Simulation summary

* ordered Sn0.5Si0.5O2 in C2, +1.6% uniaxial strain parallel to [010]: DFT-PBEsol atomic volume 18.2 Å³ per atom
* In5GaSe6, sheet, +1.5% in-plane biaxial strain: DFT-PBEsol (remark: doubtful) ionization energy 5.89 eV
* Ga5AlAs5P in P3m1: DFT-PBEsol v_t (polycrystal) 2.984 km s⁻¹, θ_D from the mean sound velocity 350.7 K
* β-BeO: RPBE hole eff. mass (directional harmonic avg.) 1.251 m_e
* 3R-CuAlO2, -1.6% (0001) biaxial strain: rigid-ion Morse (force field) E(ε) − E(0) 6.368 meV/atom, mean in-plane normal stress in the tension-positive convention -6.708 GPa
* Sn2SiGeS8 in Pmmm: SevenNet-0 (machine-learned potential) (remark: doubtful: it relaxed to a cell whose proportions differ from the given one's by over 8%) lowest optical phonon frequency at Γ (imaginary shown as negative) -195.9 cm⁻¹
* Hf2TiS6, sheet: DFT-PBEsol unit cell dimension a 3.529 Å, unit-cell edge length b 18.31 Å, average nearest-neighbor distance ⟨d_NN⟩ 2.467 Å, vertical distance between the top and bottom atoms 2.954 Å, minimum distance from Ti to its nearest neighbors 2.421 Å, maximum first-shell Ti–neighbour separation r_max 2.441 Å
* Hf2ZrCr2N5 in R3m, +0.5% (0001) biaxial strain: TPSS density of electronic states g(E) within roughly 0.2 eV on either side of the Fermi level 0.249 states/eV per atom, spin polarisation of the electronic states near the Fermi level -35.22 %, largest local magnetic moment (spin contribution) 2.444 Bohr magnetons